Calculated properties

ωB97M(2)//PBE0-D3(BJ) run on gas-phase reaction AsMe3 + HF → AsMe2F + CH4 (remark: not checked against measurements; the barrier from the reactants' complex may be much higher) finished: ΔH^‡ at 298 K for one step, referenced to isolated reactants = 203.4 kJ/mol
GGA-PBEsol run on Si(100)-2×1 saturated with one NH2 and one H per dimer (NH2 groups aligned on one side of the row), band of the Si-H stretch of SiH bonded to three Si (3 modes per cell) at the reacting site after the step N-H* + HfCl4 → N-HfCl3* + HCl, cell area 1.2 nm² (remark: not checked against measurements; the product may have lower forms) finished: per-cell infrared absorption intensity for light polarized normal to the surface = 18 km/mol
rev-vdW-DF2 run on atomic Si adsorbed on Si-terminated CoSi2(111), surface cell area 1.12 nm² (remark: not checked against measurements; lies above a mixture of thinner and denser layers in rev-vdW-DF2) finished: adsorbate formation energy averaged over the layer, 2.7 nm⁻², with chemical potentials set by SiH4(g) and H2(g) = -0.21 eV, adsorbate formation energy averaged over the layer, 5.4 nm⁻², with chemical potentials set by SiH4(g) and H2(g) = -0.11 eV, adsorbate formation energy averaged over the layer, 8.1 nm⁻², with chemical potentials set by SiH4(g) and H2(g) = -0.18 eV, adsorbate formation energy averaged over the layer, 10.8 nm⁻², with chemical potentials set by SiH4(g) and H2(g) = -0.22 eV, adsorbate formation energy averaged over the layer, 13.5 nm⁻², with chemical potentials set by SiH4(g) and H2(g) = -0.27 eV
ωB97X-D3(BJ) run on pre-reaction adduct for gas-phase formation of W(NH2)Cl4 and SiCl(NH2)3 from WCl5 and Si(NH2)4, doublet; second reactant: a molecular model of an amino group; surface modeled: silicon nitride finished: entropy minus the summed entropies of the isolated reactants, all at 1 bar and 298 K = -171.1 J/(mol K), Hirshfeld fragment charge (first reactant) = -0.22 e, net spin population on the first reactant fragment = 0.98